First-principles data

Fe6Pd8CoNi (Cmmm) by HISS (remark: doubtful: it includes the strain energy of another functional's geometry) -> energy of mixing from Fe3Pd4Ni and Fe3Pd4Co in the I4/mmm structure -1.389 meV/atom